Calculations on the gas-phase dissociative electron attachment e⁻ + VOCl → VCl + O⁻ with PBE0-D3(BJ)//ωB97X-D3(BJ) (remark: not checked against measurements) yield a 0 K thermochemical limit for the reaction of 4.84 eV.